HISS predicts that a single N-for-O substitution in a low-density model of amorphous InGaZnO4 at 4.75 g/cm³ (remark: a learned potential made the glass; not checked against measurements, and a related check on crystals missed; a single hole may be bound too weakly) has a standard deviation over sites of the transition level (+1/0) of 0.49 eV, a standard deviation over sites of the transition level (0/-1) of 0.32 eV, a standard deviation over sites of the transition level above valence band (+1/0) of 0.50 eV and a standard deviation over sites of the transition level above valence band (0/-1) of 0.43 eV.